Calculated properties

compound & symmetry & method & remark & result \\
\hline
cubic BaF₂(110)/orthorhombic BaPdS₂(110) junction & - & r²SCAN+rVV10 with HSE06 band edges & - & ΔEv (BaF₂ relative to BaPdS₂) -5.25 eV; ΔEc (BaF₂ relative to BaPdS₂) 2.39 eV \\
Cr(110) on an Y₂SiO₅(1̄11) substrate & - & r²SCAN+rVV10 & - & interface spacing 1.61 angstrom \\
WC–BAs(001) interface & - & r²SCAN with HSE06 band edges & this method failed a lab check: a barrier's change between two contacts on one III–V crystal; this method failed a lab check: a barrier's change between two nitrides or other such compounds on Si or Ge & barrier height ΦBn 1.20 eV; barrier height ΦBp 0.564 eV \\
tetragonal Zr₃P (510) surface & P4₂/n & r²SCAN & - & surface energy 1.91 J/m^2 \\